First-principles data

We ran GGA-PBEsol on FeCo4Pd (P2/m) and found that its longitudinal speed of sound in a polycrystal is 6.082 km/s, its transverse speed of sound in a polycrystal is 3.225 km/s and its elastic Debye temperature is 476.8 K. We ran GGA-PBEsol on Mg2ZnCdS4 (I-4) and found that its longitudinal speed of sound in a polycrystal is 5.243 km/s, its transverse speed of sound in a polycrystal is 2.500 km/s and its elastic Debye temperature is 297.9 K. We ran PET-OMat-S (machine-learned potential) on Ca6ZrS8 (Fm-3m) and found that its longitudinal speed of sound in a polycrystal is 5.965 km/s, its transverse speed of sound in a polycrystal is 3.526 km/s and its elastic Debye temperature is 401.0 K. We ran PET-OMat-S (machine-learned potential) on LiCuS (F-43m) and found that its longitudinal speed of sound in a polycrystal is 5.603 km/s, its transverse speed of sound in a polycrystal is 3.084 km/s and its elastic Debye temperature is 422.1 K. We ran PET-OMat-S+D3(BJ) (machine-learned potential) on LiTaOsGe (F-43m) and found that its longitudinal speed of sound in a polycrystal is 4.948 km/s, its transverse speed of sound in a polycrystal is 2.664 km/s and its elastic Debye temperature is 366.3 K. When Ba2MgTeO6 (Fm-3m) is calculated with PET-OMAD-S (machine-learned potential), the longitudinal speed of sound in a polycrystal is 5.918 km/s, the transverse speed of sound in a polycrystal is 3.480 km/s and the elastic Debye temperature is 480.5 K. When In4AlP3N2 (Cm) is calculated with PET-MAD-S 1.6 (machine-learned potential), the longitudinal speed of sound in a polycrystal is 5.393 km/s, the transverse speed of sound in a polycrystal is 2.906 km/s and the elastic Debye temperature is 355.8 K. When Y6Sb3TeSe2 (C2/m) is calculated with GGA-PBEsol, the longitudinal speed of sound in a polycrystal is 4.537 km/s, the transverse speed of sound in a polycrystal is 2.575 km/s and the elastic Debye temperature is 285.0 K.